Computed values

* In4PbGe3Te4 (Pm, no. 6): r2SCAN+D3(BJ) mean atomic volume 32.8 Å3/atom
* YAuTe2 (P-3m1, no. 164): RPA@r2SCAN formation enthalpy -0.90 eV atom⁻¹
* As3N5 (C2/c, no. 15), P = 15 GPa: DFT (PBEsol) computed energy band gap 1.11 eV
* Ga5N3PAs (R3m, no. 160): PET-MAD-S 1.6 (machine-learned potential) bulk elastic modulus 120 GPa
* C22H24Se4 (P-1, no. 2): rVV10 (remark: doubtful: the cell isn't fully relaxed) formation enthalpy -0.05 eV atom⁻¹
* Ge2Sn3ZnO6 (P4mm), at 1 GPa: r2SCAN+rVV10 lattice constant a 3.729 angstrom, unit cell dimension c 13.14 angstrom, density 6.022 g cm⁻³, mean distance to the closest neighbouring atom 2.086 angstrom, shortest Ge–X distance (X in the first shell) 2.086 angstrom, distance from germanium to the furthest atom in its first coordination sphere 2.093 angstrom
* CuAgGeS3 (Cm, no. 8), biaxially strained by -0.75% in the (001) plane: HSE06 hybrid DFT computed energy band gap 0.70 eV
* Fe3Ni (Cmmm): DFT (PBEsol) formation enthalpy 0.02 eV atom⁻¹
* Zr2W2N3 (C2/m, no. 12), -0.8% strain applied along the [100] axis: MVS electronic density of states near the Fermi level (within about 0.2 eV) 0.237 states/eV per atom
* TiPdSi (P4/nmm, no. 129): SevenNet-0 (machine-learned potential) (remark: doubtful: the cell is unstable against strain in DFT) elastic stiffness coefficient c11 140.9 GPa, elastic stiffness coefficient c12 121.0 GPa, elastic stiffness coefficient c13 126.9 GPa, elastic stiffness coefficient c33 298.7 GPa, elastic stiffness coefficient c44 -204.6 GPa
* Mg3LiAg2 (P4/mmm, no. 123): SevenNet-0 (machine-learned potential) mean atomic volume 19.2 Å3/atom
* HfMnRhIr (P-42m): r2SCAN meta-GGA net magnetic moment μ 1.26 μB per atom